First-principles data

r²SCAN predicts that Sr$_5$In$_2$Al$_3$Sn (P-6m2) has a lightness (L*) of 78, an a* (CIELAB colour) of -1, a CIELAB b* of 2 and a CIE 1976 a,b chroma of 2.